First-principles data

According to PBE, the strontium lead phosphide SrPbP (P-6m2, hexagonal) has a ΔH_f of -0.4 eV per atom.
According to PBEsol, Nb2C (P-3m1) has a lowest optical phonon frequency at Γ (imaginary shown as negative) of 156.2 cm-1.